amorphous SiO₂ with a surface OH density of 4.1 nm⁻², band of the Si-O stretch of O bonded to Hf and Si (mixed with the symmetric Hf-O stretch of O bonded to Hf and Si; the higher in wavenumber of 2 such; one mode per cell) at the reacting site after the step O-H* + O-HfI3* → (O)2HfI2* + HI (earlier: HfI4 binds at O-H and loses I as HI), supercell cross-section 1.5 nm² by rev-vdW-DF2 (remark: one small patch, and a learned potential made the glass; the product may have lower forms) -> average interatomic distance in the bonds that stretch 1.632 Å